First-principles data

r2SCAN+rVV10 gives La4SnBi2 [I-42d, No. 122] a bulk modulus K of 52 GPa.
r2SCAN predicts that the (101) facet of CsCu4S3 [P4/mmm, No. 123] has a WF of 3.66 eV.
r2SCAN gives Hf5N4 [C2/m] an atomic volume of 12.8 Å³ per atom.
PBEsol gives Ni5S8 [F-43m, No. 216] a shear modulus G of 33 GPa and a modulus of elasticity of 87 GPa.